First-principles data

Al2Fe3Si (space group P63/mmc, No. 194); PBEsol+DMFT; largest lasting moment of a d shell in the paramagnet: 1.080 μB; largest instantaneous moment of a d shell: 1.958 μB; mass enhancement of the quasiparticles: 2.808
PdF4 (space group Cmce), sheet, 1 layer; PBEsol+DMFT; largest lasting moment of a d shell in the paramagnet: 0.042 μB; largest instantaneous moment of a d shell: 1.029 μB
NiAs-type SnIr, manganese substitutional on iridium, 8.33% Mn doping; PBEsol+DMFT; largest lasting moment of a d shell in the paramagnet: 3.492 μB; largest instantaneous moment of a d shell: 3.634 μB
IrFe2Zr3 (110) (space group P4/mmm, No. 123), 9.0 Å slab; PBEsol+DMFT; largest lasting moment of a d shell in the paramagnet: 0.929 μB; largest instantaneous moment of a d shell: 1.990 μB; mass enhancement of the quasiparticles: 1.784